First-principles data

Crystal; Space group; Method; Result
Al₂GaN₃; Cm, #8; GGA-PBEsol; Ga-site bond length averaged over the 4 nearest neighbours 1.939 Å
BaCaCd₄Sb₄; P2/m, #10; GGA-PBE; mean atomic volume 31 A^3/atom